Calculated properties

Sr2PdF6 (Cmce), holes; r²SCAN with spin–orbit coupling (remark: The holes are so heavy that they may hop rather than move in bands, which the calculation assumes); absolute Seebeck coefficient S(T = 600 K) at doping level N = 1e+18 cm⁻³: 825 μV K⁻¹; absolute Seebeck coefficient S(T = 600 K) at doping level N = 1e+19 cm⁻³: 626 μV K⁻¹; absolute Seebeck coefficient S(T = 600 K) at doping level N = 1e+20 cm⁻³: 427 μV K⁻¹; absolute Seebeck coefficient S(T = 600 K) at doping level N = 1e+21 cm⁻³: 223 μV K⁻¹
Ba$_3$Nb$_2$O$_7$ (I4/mmm); r2SCAN; compressive thermal stress along a per unit temperature rise in a fixed cell at 300 K: 3.7 MPa/K; b-axis thermal pressure coefficient at 300 K: 3.7 MPa/K; compressive thermal stress along c per unit temperature rise in a fixed cell at 300 K: 3.4 MPa/K
BaZnOS (Cmcm); r2SCAN; static dielectric constant κ: 15.2
Li$_2$CuSb (F$\bar{4}$3m); r2SCAN; calculated E$_g$ (direct): 1.44 eV; bandgap calculated with spin–orbit coupling (SOC): 0.59 eV
Rh$_3$Te$_8$ (R$\bar{3}$); r²SCAN+rVV10; shortest Rh–Te bond length: 2.66 Å
K2ZrF6 (C2/c); r2SCAN; shortest Zr–F bond length: 2.05 Å; shortest K–F bond length: 2.68 Å
MgZnZrO$_4$ (Imma), temperature: 600 K; r2SCAN; a-axis lattice thermal conductivity: 4.7 W m⁻¹ K⁻¹; lattice thermal conductivity along the b axis: 5.8 W m⁻¹ K⁻¹; lattice part of the thermal conductivity along c: 4.1 W m⁻¹ K⁻¹
Cu$_2$HgSnTeSe$_3$ (Cm), p-type carriers; r²SCAN with spin–orbit coupling (remark: The undoped crystal's own electrons and holes change the coefficient by 10 μV/K or more up to 10²⁰ per cm³ at 300 K, up to 10²⁰ at 600 K and up to 10²⁰ at 900 K, and the second set's often at heavier doping and lower temperature too. Those values, of which some even have their sign reversed, hang on the overlap, and on giving electrons and holes the same relaxation time. r2SCAN can close a real gap); absolute Seebeck coefficient S(T = 600 K) at doping level N = 1e+18 cm⁻³: -39 μV K⁻¹; absolute Seebeck coefficient S(T = 600 K) at doping level N = 1e+19 cm⁻³: -23 μV K⁻¹; absolute Seebeck coefficient S(T = 600 K) at doping level N = 1e+20 cm⁻³: 104 μV K⁻¹; absolute Seebeck coefficient S(T = 600 K) at doping level N = 1e+21 cm⁻³: 100 μV K⁻¹
La$_{13}$Gd$_3$O$_{24}$ (C2), temperature: 300 K; r2SCAN; a-axis lattice thermal conductivity: 5.8 W m⁻¹ K⁻¹; lattice thermal conductivity along the b axis: 6.0 W m⁻¹ K⁻¹; lattice part of the thermal conductivity along c: 6.0 W m⁻¹ K⁻¹
germanium antimonide (C2/m), temperature: 600 K; r²SCAN+rVV10; frequency at which the normalised accumulated lattice thermal conductivity for 100 nm crystallites reaches 50%: 47 cm⁻¹; frequency at which the normalised accumulated lattice thermal conductivity for 100 nm crystallites reaches 90%: 82 cm⁻¹
RhAs (Pnma); r2SCAN; rms electron speed at E$_F$: 0.38 ×10⁶ m/s; ħω_ln: 15 meV; coupling-weighted RMS phonon energy: 17 meV; electron-phonon coupling constant λ times mean square phonon energy: 130 meV²; phonon energy at which the cumulative electron-phonon coupling λ(ω) reaches half its total: 15 meV; ħω_max: 33 meV
RbLu(SO$_4$)$_2$ (P2/c), p-type carriers; HSE06 with spin–orbit coupling (remark: The holes are so heavy that they may hop rather than move in bands, which the calculation assumes); absolute Seebeck coefficient S(T = 600 K) at doping level N = 1e+18 cm⁻³: 851 μV K⁻¹; absolute Seebeck coefficient S(T = 600 K) at doping level N = 1e+19 cm⁻³: 653 μV K⁻¹; absolute Seebeck coefficient S(T = 600 K) at doping level N = 1e+20 cm⁻³: 454 μV K⁻¹; absolute Seebeck coefficient S(T = 600 K) at doping level N = 1e+21 cm⁻³: 257 μV K⁻¹
BaYCuFeO$_5$ (P4mm); PBEsol+U; static dielectric constant κ: 21.0
InGeS$_3$ (P$\bar{3}$1m); r²SCAN and r²SCAN+rVV10; high-frequency dielectric constant: 6.58; ε$_{ionic}$: 5.18; index of refraction (n): 2.57; birefringence Δn: 0.540; R (below E$_g$): 0.193; electronic polarizability volume: 17.5 Å³ per formula unit
Mg3ZnO4 (Pm-3m); r2SCAN; enthalpy of formation: -2.62 eV atom⁻¹
MgInGaSe$_4$ (I$\bar{4}$), p-type carriers; r²SCAN with spin–orbit coupling; absolute Seebeck coefficient S(T = 900 K) at doping level N = 1e+18 cm⁻³: 774 μV K⁻¹; absolute Seebeck coefficient S(T = 900 K) at doping level N = 1e+19 cm⁻³: 576 μV K⁻¹; absolute Seebeck coefficient S(T = 900 K) at doping level N = 1e+20 cm⁻³: 379 μV K⁻¹; absolute Seebeck coefficient S(T = 900 K) at doping level N = 1e+21 cm⁻³: 192 μV K⁻¹
LiYF4 (I41/a), electrons; r²SCAN with spin–orbit coupling (remark: The electrons are so heavy that they may hop rather than move in bands, which the calculation assumes); absolute Seebeck coefficient S(T = 900 K) at doping level N = 1e+18 cm⁻³: -916 μV K⁻¹; absolute Seebeck coefficient S(T = 900 K) at doping level N = 1e+19 cm⁻³: -718 μV K⁻¹; absolute Seebeck coefficient S(T = 900 K) at doping level N = 1e+20 cm⁻³: -520 μV K⁻¹; absolute Seebeck coefficient S(T = 900 K) at doping level N = 1e+21 cm⁻³: -322 μV K⁻¹
InAlTe3 (Cc); r²SCAN+rVV10; enthalpy of formation: -0.47 eV atom⁻¹
Y$_3$RuO$_6$ (R$\bar{3}$), temperature: 300 K; r2SCAN; median phonon MFP for thermal transport: 71 nm; median phonon group velocity (heat-carrying modes): 3.6 km s⁻¹; median relaxation time of heat-carrying phonons: 16 ps
Ho3TaO7 (C2221); r2SCAN (remark: signs depend on the cell's orientation); piezo constant e14: -0.13 C/m²; piezo constant e25: 0.04 C/m²; piezo constant e36: -0.29 C/m²
Cu$_2$InBS$_4$ (I$\bar{4}$), temperature: 600 K; r2SCAN; frequency at which the normalised accumulated lattice thermal conductivity for 100 nm crystallites reaches 50%: 50 cm⁻¹; frequency at which the normalised accumulated lattice thermal conductivity for 100 nm crystallites reaches 90%: 75 cm⁻¹
Ba$_2$TiSnO$_6$ (Fm$\bar{3}$m), p-type carriers; r²SCAN with spin–orbit coupling; absolute Seebeck coefficient S(T = 600 K) at doping level N = 1e+18 cm⁻³: 809 μV K⁻¹; absolute Seebeck coefficient S(T = 600 K) at doping level N = 1e+19 cm⁻³: 610 μV K⁻¹; absolute Seebeck coefficient S(T = 600 K) at doping level N = 1e+20 cm⁻³: 412 μV K⁻¹; absolute Seebeck coefficient S(T = 600 K) at doping level N = 1e+21 cm⁻³: 215 μV K⁻¹
CsC$_3$ON$_3$ (P2$_1$/c); HSE06; high-frequency dielectric constant: 2.56; index of refraction (n): 1.60; birefringence Δn: 0.272; R (below E$_g$): 0.053; electronic polarizability volume: 11.7 Å³ per formula unit
MgCd4Se5 (I-4), at 300 K; r²SCAN+rVV10; frequency at which the normalised accumulated lattice thermal conductivity for 100 nm crystallites reaches 50%: 30 cm⁻¹; frequency at which the normalised accumulated lattice thermal conductivity for 100 nm crystallites reaches 90%: 85 cm⁻¹